| formula | symmetry | theory | result |
|---|---|---|---|
| PtSnSe | P213 | r2SCAN+rVV10 | density ρ 10.45 g cm⁻³; energy relative to competing phases 7 meV/atom; cohesive energy of the solid 4.70 eV per atom |
| CaAl2Se2S2 | Fddd | r²SCAN | density ρ 3.18 g cm⁻³; energy relative to competing phases 2 meV/atom; cohesive energy of the solid 4.41 eV per atom |
| NaSrHfNbO6 | F-43m | r²SCAN | density ρ 6.03 g cm⁻³; energy relative to competing phases 22 meV/atom; cohesive energy of the solid 6.45 eV per atom |
| La₁₆MnPd₃₁B₃₂C₁₆ | I-42m | GGA-PBEsol | density ρ 8.10 g cm⁻³; energy relative to competing phases 25 meV/atom; electronic density of states at the Fermi level N(E_F) 0.38 per eV per atom |
| AlSiTe3 | P-31m | r2SCAN+D4 | density ρ 4.95 g cm⁻³; energy relative to competing phases -8 meV/atom |
| Rh₄Pt | Immm | r²SCAN | density ρ 14.35 g cm⁻³; energy relative to competing phases 7 meV/atom; cohesive energy of the solid 5.48 eV per atom; electronic density of states at the Fermi level N(E_F) 1.36 per eV per atom |
| CrGeO₄ | I4₁md | r2SCAN+U | density ρ 5.56 g cm⁻³; energy relative to competing phases 23 meV/atom; electronic density of states at the Fermi level N(E_F) 0.04 per eV per atom |
| In₄AsP₃ | P-43m | r²SCAN | density ρ 4.93 g cm⁻³; energy relative to competing phases 4 meV/atom; cohesive energy of the solid 3.20 eV per atom |